Relaxed structures from a DFT study of Ti on Si's site next to interstitial F in SiC (P63mc); 4H polytype

They can include metastable forms, forms that only their symmetry keeps from distorting, and reference structures, such as a clean host or a free molecule. Many lattices were held, and may come from another functional. Learned potentials proposed many of the starting structures, and made any amorphous part.

A supercell with the defect (48 C, 1 F, 47 Si and 1 Ti atoms, charge +1), relaxed in r2SCAN:
97
Lattice="9.2337 5.3311 0 -9.2337 5.3311 0 0 5.3311 10.0772" pbc="T T T"
Si 4.615 2.666 0.001
Si 1.541 7.998 0.001
F -1.516 2.636 0.888
C 1.523 2.666 1.88
C -6.157 5.33 1.881
C -3.073 5.319 1.89
C -0.006 5.318 1.889
C 3.079 5.329 1.88
C 6.165 5.346 1.889
C -4.618 7.995 1.891
C -1.539 7.998 1.891
C 1.539 7.995 1.892
C 4.632 7.996 1.881
C -0.009 10.678 1.89
C -1.539 2.666 2.323
Si -4.62 4.439 2.515
Si 1.543 4.439 2.515
Si 4.616 4.441 2.51
Si -6.158 7.104 2.508
Si -3.077 7.11 2.517
Si 0 7.11 2.516
Si 3.081 7.104 2.508
Si -1.538 9.774 2.524
Si 1.541 9.773 2.51
Si 0.065 1.747 2.63
Si -1.539 4.512 2.625
Si 6.094 7.078 2.626
C 1.549 4.436 4.404
C -6.163 7.102 4.397
C -3.077 7.107 4.422
C 0.002 7.107 4.422
C 3.088 7.101 4.397
C -4.614 9.773 4.403
C -1.537 9.775 4.43
C 1.539 9.772 4.403
C 4.61 9.767 4.404
C -1.538 4.466 4.482
C 6.137 7.107 4.478
C 0.024 12.438 4.482
Si -3.102 5.329 5.035
Si 0.026 5.328 5.035
Si 3.083 5.331 5.03
Si -4.634 7.993 5.005
Si -1.538 7.995 5.041
Si 1.558 7.993 5.005
Si -3.086 10.666 5.037
Si 0.01 10.666 5.038
Si 3.074 10.662 5.03
Si -7.677 8.001 5.058
Si 4.602 8.001 5.057
Si 7.696 8.001 5.08
C 0.04 5.305 6.897
C -4.659 7.985 6.879
C 1.582 7.985 6.878
C 4.61 8.001 6.933
C 6.115 10.635 6.897
C -6.151 10.663 6.921
C -3.087 10.698 6.901
C 0.009 10.699 6.9
C 3.073 10.663 6.921
C 1.547 13.333 6.935
C -1.539 7.993 7.002
C -1.539 13.332 6.952
Si -1.54 6.053 7.474
Si 1.55 6.221 7.549
Si -3.223 8.963 7.48
Si 0.146 8.964 7.478
Si 4.605 11.551 7.549
Si -6.171 8.893 7.563
Si 3.093 8.892 7.563
Si 6.141 8.871 7.571
Si -4.63 11.569 7.563
Si -1.54 11.554 7.56
Si 1.551 11.57 7.563
Si 0.013 14.202 7.572
Ti -1.537 7.994 9.117
C -1.539 6.015 9.322
C -3.248 8.981 9.331
C 0.175 8.985 9.325
C 1.537 6.224 9.441
C -1.539 11.549 9.45
C 4.617 11.554 9.441
C -6.173 8.889 9.456
C 3.097 8.888 9.454
C 6.142 8.868 9.461
C -4.627 11.569 9.455
C 1.55 11.572 9.455
C 0.012 14.2 9.462
Si 1.558 7.998 10.06
Si 6.146 10.647 10.062
Si -6.155 10.663 10.069
Si -3.088 10.678 10.064
Si 0.012 10.679 10.063
Si 3.078 10.663 10.068
Si -1.539 13.33 10.074
Si 4.599 13.328 10.062
Si 0.01 15.979 10.062

A supercell with the defect (48 C, 1 F, 47 Si and 1 Ti atoms, charge +1), relaxed in HSE06:
97
Lattice="9.2337 5.3311 0 -9.2337 5.3311 0 0 5.3311 10.0772" pbc="T T T"
Si 4.615 2.666 0.001
Si 1.541 7.998 0.001
F -1.518 2.637 0.891
C 1.524 2.666 1.88
C -6.157 5.33 1.881
C -3.073 5.32 1.891
C -0.006 5.319 1.89
C 3.079 5.329 1.88
C 6.165 5.346 1.89
C -4.618 7.995 1.892
C -1.539 7.998 1.891
C 1.539 7.995 1.892
C 4.631 7.996 1.882
C -0.009 10.677 1.891
C -1.539 2.666 2.308
Si -4.621 4.439 2.515
Si 1.544 4.439 2.515
Si 4.616 4.441 2.51
Si -6.159 7.105 2.507
Si -3.077 7.11 2.517
Si 0 7.11 2.517
Si 3.081 7.104 2.508
Si -1.538 9.773 2.525
Si 1.541 9.773 2.51
Si 0.065 1.747 2.63
Si -1.539 4.512 2.625
Si 6.094 7.078 2.626
C 1.549 4.436 4.405
C -6.163 7.102 4.397
C -3.076 7.107 4.423
C 0.001 7.107 4.423
C 3.089 7.101 4.397
C -4.613 9.773 4.403
C -1.537 9.775 4.432
C 1.539 9.772 4.403
C 4.609 9.767 4.404
C -1.538 4.466 4.482
C 6.138 7.108 4.478
C 0.023 12.439 4.482
Si -3.103 5.328 5.034
Si 0.026 5.328 5.035
Si 3.084 5.33 5.029
Si -4.634 7.993 5.004
Si -1.538 7.995 5.043
Si 1.558 7.992 5.004
Si -3.086 10.666 5.037
Si 0.01 10.666 5.037
Si 3.074 10.662 5.03
Si -7.677 8.001 5.058
Si 4.602 8.001 5.057
Si 7.696 8.001 5.079
C 0.041 5.305 6.897
C -4.66 7.984 6.88
C 1.583 7.984 6.879
C 4.61 8.001 6.934
C 6.115 10.635 6.897
C -6.15 10.663 6.921
C -3.087 10.699 6.901
C 0.009 10.699 6.9
C 3.073 10.663 6.921
C 1.546 13.333 6.935
C -1.539 7.993 7.007
C -1.539 13.332 6.952
Si -1.54 6.053 7.473
Si 1.55 6.22 7.549
Si -3.223 8.963 7.479
Si 0.147 8.964 7.477
Si 4.604 11.551 7.55
Si -6.171 8.893 7.563
Si 3.093 8.893 7.563
Si 6.141 8.871 7.571
Si -4.63 11.569 7.563
Si -1.539 11.555 7.56
Si 1.551 11.569 7.563
Si 0.013 14.202 7.572
Ti -1.537 7.994 9.117
C -1.539 6.021 9.322
C -3.243 8.979 9.331
C 0.17 8.982 9.325
C 1.538 6.224 9.441
C 4.616 11.554 9.441
C -6.173 8.889 9.456
C 3.097 8.888 9.454
C 6.142 8.868 9.461
C -1.539 11.55 9.45
C -4.627 11.569 9.455
C 1.55 11.572 9.455
C 0.012 14.2 9.462
Si 1.559 7.998 10.059
Si 6.146 10.646 10.061
Si -6.154 10.663 10.069
Si -3.089 10.679 10.064
Si 0.012 10.68 10.062
Si 3.078 10.663 10.067
Si -1.538 13.33 10.074
Si 4.598 13.328 10.061
Si 0.01 15.978 10.062

A supercell with the defect (48 C, 1 F, 47 Si and 1 Ti atoms, charge +1), relaxed in PBEsol:
97
Lattice="9.2337 5.3311 0 -9.2337 5.3311 0 0 5.3311 10.0772" pbc="T T T"
Si 4.612 2.668 0.002
Si 1.543 8 0.003
F -1.536 2.379 0.889
C 1.525 2.669 1.884
C -6.159 5.337 1.881
C -3.079 5.333 1.886
C 0.002 5.333 1.885
C 3.081 5.336 1.88
C 6.168 5.357 1.891
C -4.618 8.003 1.893
C -1.539 8.007 1.891
C 1.54 8.003 1.893
C 4.631 8 1.886
C -0.011 10.687 1.891
C -1.539 2.67 2.299
Si -4.623 4.444 2.513
Si 1.547 4.444 2.512
Si 4.619 4.45 2.51
Si -6.157 7.111 2.51
Si -3.077 7.12 2.516
Si 0.001 7.12 2.516
Si 3.08 7.11 2.511
Si -1.538 9.781 2.527
Si 1.539 9.781 2.511
Si 0.069 1.755 2.643
Si -1.538 4.515 2.581
Si 6.09 7.086 2.643
C 1.553 4.436 4.4
C -6.161 7.104 4.4
C -3.075 7.109 4.421
C 0 7.109 4.42
C 3.087 7.103 4.4
C -4.612 9.775 4.404
C -1.537 9.778 4.434
C 1.538 9.774 4.404
C 4.606 9.767 4.4
C -1.538 4.455 4.453
C 6.132 7.108 4.492
C 0.027 12.439 4.493
Si -3.102 5.325 5.019
Si 0.026 5.325 5.019
Si 3.084 5.332 5.03
Si -4.631 7.995 5.006
Si -1.538 7.997 5.044
Si 1.555 7.995 5.007
Si -3.086 10.665 5.044
Si 0.011 10.665 5.043
Si 3.074 10.664 5.03
Si -7.673 8.005 5.063
Si 4.598 8.004 5.062
Si 7.696 8.001 5.075
C 0.045 5.304 6.883
C -4.656 7.987 6.884
C 1.578 7.988 6.884
C 4.607 8.005 6.937
C 6.111 10.635 6.882
C -6.15 10.664 6.922
C -3.085 10.7 6.909
C 0.007 10.701 6.908
C 3.072 10.665 6.922
C 1.549 13.337 6.938
C -1.539 7.995 7.004
C -1.539 13.338 6.951
Si -1.54 6.052 7.453
Si 1.548 6.222 7.547
Si -3.213 8.961 7.487
Si 0.135 8.962 7.486
Si 4.607 11.553 7.547
Si -6.168 8.896 7.567
Si 3.09 8.896 7.567
Si 6.141 8.876 7.57
Si -4.631 11.572 7.564
Si -1.54 11.561 7.563
Si 1.552 11.572 7.564
Si 0.013 14.207 7.571
Ti -1.537 7.984 9.111
C -1.538 5.993 9.29
C 1.536 6.225 9.44
C -3.228 8.976 9.355
C 0.153 8.979 9.352
C 4.618 11.555 9.44
C -6.168 8.891 9.459
C 3.092 8.891 9.458
C 6.139 8.869 9.462
C -4.629 11.571 9.454
C -1.539 11.558 9.452
C 1.552 11.573 9.454
C 0.015 14.201 9.462
Si 1.556 7.997 10.067
Si -9.225 10.648 10.059
Si 6.147 10.648 10.059
Si -6.155 10.666 10.07
Si -3.087 10.687 10.065
Si 0.011 10.689 10.065
Si 3.079 10.665 10.068
Si -1.538 13.337 10.073
Si 4.601 13.327 10.069

A supercell with the defect (48 C, 1 F, 47 Si and 1 Ti atoms, charge +1), relaxed in RPBE:
97
Lattice="9.2337 5.3311 0 -9.2337 5.3311 0 0 5.3311 10.0772" pbc="T T T"
Si 4.612 2.668 0.003
Si 1.544 8 0.003
F -1.536 2.386 0.895
C 1.525 2.669 1.883
C -6.159 5.336 1.881
C -3.079 5.332 1.885
C 0.001 5.332 1.885
C 3.081 5.336 1.88
C 6.168 5.357 1.891
C -4.618 8.002 1.893
C -1.539 8.007 1.89
C 1.54 8.003 1.893
C 4.632 8 1.885
C -0.011 10.687 1.891
C -1.538 2.672 2.32
Si -4.623 4.444 2.513
Si 1.547 4.444 2.512
Si 4.619 4.449 2.51
Si -6.157 7.11 2.51
Si -3.077 7.119 2.516
Si 0.001 7.119 2.516
Si 3.081 7.11 2.511
Si -1.538 9.781 2.527
Si 1.538 9.78 2.511
Si 0.071 1.754 2.645
Si -1.538 4.518 2.586
Si 6.089 7.086 2.646
C 1.553 4.436 4.399
C -6.161 7.103 4.399
C -3.075 7.109 4.419
C 0 7.109 4.419
C 3.087 7.103 4.4
C -4.613 9.774 4.404
C -1.537 9.778 4.433
C 1.538 9.774 4.404
C 4.606 9.767 4.4
C -1.538 4.457 4.457
C 6.131 7.107 4.495
C 0.028 12.439 4.495
Si -3.103 5.326 5.019
Si 0.027 5.326 5.019
Si 3.084 5.332 5.03
Si -4.632 7.995 5.005
Si -1.538 7.997 5.041
Si 1.555 7.995 5.005
Si -3.087 10.665 5.043
Si 0.011 10.665 5.043
Si 3.074 10.663 5.03
Si -7.672 8.005 5.063
Si 4.597 8.004 5.062
Si 7.696 8.001 5.077
C 0.046 5.304 6.882
C -4.657 7.987 6.883
C 1.58 7.987 6.883
C 4.606 8.005 6.938
C 6.11 10.635 6.882
C -6.15 10.664 6.921
C -3.085 10.702 6.908
C 0.007 10.702 6.907
C 3.072 10.665 6.922
C 1.549 13.337 6.939
C -1.539 7.995 6.997
C -1.539 13.338 6.952
Si -1.539 6.049 7.452
Si 1.548 6.222 7.547
Si -3.216 8.963 7.483
Si 0.138 8.964 7.483
Si 4.606 11.553 7.547
Si -6.168 8.896 7.567
Si 3.09 8.896 7.567
Si 6.14 8.875 7.571
Si -4.632 11.572 7.565
Si -1.54 11.561 7.563
Si 1.553 11.572 7.564
Si 0.013 14.207 7.572
Ti -1.537 7.985 9.11
C -1.538 5.987 9.288
C 0.159 8.983 9.349
C 1.535 6.226 9.44
C -3.235 8.98 9.351
C 4.619 11.556 9.44
C -6.169 8.891 9.459
C 3.093 8.891 9.457
C 6.139 8.868 9.462
C -4.63 11.571 9.454
C -1.539 11.557 9.452
C 1.553 11.574 9.454
C 0.016 14.2 9.463
Si 1.558 7.998 10.066
Si 6.147 10.646 10.058
Si -6.156 10.666 10.069
Si -3.089 10.688 10.064
Si 0.012 10.689 10.064
Si 3.08 10.666 10.068
Si -1.538 13.336 10.073
Si 4.6 13.328 10.068
Si 0.009 15.977 10.059
